Computed values

TiPdPt2 (P4/mmm) by DFT (r2SCAN) => cell volume per atom 14.9 Å³ per atom
Pt₂RhW (No. 119) by DFT (r2SCAN) => cell volume per atom 14.8 Å³ per atom
Al₃Au₆In (No. 11) by DFT (r2SCAN) => cell volume per atom 18.5 Å³ per atom
CaMgGe2O6 (C2/c) by DFT (r2SCAN) => cell volume per atom 12.2 Å³ per atom
CuRhTi (No. 62) by DFT (r2SCAN) => cell volume per atom 13.8 Å³ per atom
BrI₂Pd (No. 59) by r2SCAN+rVV10 => cell volume per atom 29.6 Å³ per atom
Ag₂Cl₆CuMg (No. 1) by DFT (r2SCAN) => cell volume per atom 21.5 Å³ per atom
Al₂V₃W₃ (No. 25) by DFT (r2SCAN) => cell volume per atom 14.6 Å³ per atom
CoPtSc₂ (No. 123) by DFT (r2SCAN) => cell volume per atom 16.7 Å³ per atom
AuPd₃Ta (No. 12) by DFT (r2SCAN) => cell volume per atom 16.0 Å³ per atom
Br₄Cl₃Cs₃Pb₂ (No. 44) by r2SCAN+rVV10 => cell volume per atom 39.8 Å³ per atom
Ce₄Se₃Sn (No. 139) by r2SCAN+rVV10 => cell volume per atom 29.0 Å³ per atom
Mg₃ScZn₈ (No. 156) by DFT (r2SCAN) => cell volume per atom 16.1 Å³ per atom
Ta5Mo4Zn (P4/mmm) by DFT (r2SCAN) => cell volume per atom 16.5 Å³ per atom
La₂Rb₃SmTe₆ (No. 12) by r2SCAN+rVV10 => cell volume per atom 39.6 Å³ per atom
As₂Hf₆Zn (No. 189) by DFT (r2SCAN) => cell volume per atom 19.2 Å³ per atom
Al₂Cu₉Ga (No. 123) by DFT (r2SCAN) => cell volume per atom 12.1 Å³ per atom
MnPd₁₂Sn₃ (No. 123) by DFT (r2SCAN) => cell volume per atom 15.8 Å³ per atom
Ba₃O₉Pb₂Th (No. 164) by DFT (r2SCAN) => cell volume per atom 16.9 Å³ per atom
Br₂I₄Rb₂Zr (No. 139) by r2SCAN+rVV10 => cell volume per atom 39.1 Å³ per atom
CaCuHoSe₃ (No. 63) by DFT (r2SCAN) => cell volume per atom 23.0 Å³ per atom
Al₅Fe₆W (No. 65) by DFT (r2SCAN) => cell volume per atom 12.2 Å³ per atom
MnNiRh₂ (No. 119) by DFT (r2SCAN) => cell volume per atom 13.0 Å³ per atom
CaGa₂La₂Ni₄ (No. 12) by DFT (r2SCAN) => cell volume per atom 19.3 Å³ per atom